Computed values

r2SCAN+rVV10 run on CuNiMnTe3 [P21/m] finished: quadrupole coupling size (Ni) = 4.79 MHz, highest NQR line (Ni) = 2.42 MHz, field gradient Vzz (Mn) = -1.38 ×10²¹ V/m², field gradient's asymmetry (Mn) = 0.30, quadrupole coupling size (Mn) = 11.0 MHz, highest NQR line (Mn) = 3.25 MHz